DFT results

formula; space group; functional; extinction coefficient k of the film at 248 nm; Re(ñ) of the film at 248 nm
Ag2CdGeTe3Se; Cm; r2SCAN+rVV10 with the gap of HSE06, with independent particles; 1.83; 2.46
HgCu2O4; #12; r2SCAN with the gap of HSE06, with independent particles; 1.45; 1.94
L11 NiCu; R-3m; r2SCAN, with independent particles; 1.48; 1.77
V2MgO5; #63; r2SCAN+U with the gap of HSE06, with independent particles; 0.09; 2.21